First-principles data

the gas-phase dissociative ionization e⁻ + CS2 → CS⁺ + S + 2 e⁻ was studied in r²SCAN-D4//ωB97X-D3(BJ) (remark: not checked against measurements), where its thermochemical threshold energy at 0 K equals 16.24 eV.
the gas-phase dissociative ionization e⁻ + SrCp2 → SrCp⁺ + Cp + 2 e⁻ was studied in r²SCAN-D4//ωB97X-D3(BJ) (remark: not checked against measurements), where its thermochemical threshold energy at 0 K equals 8.51 eV.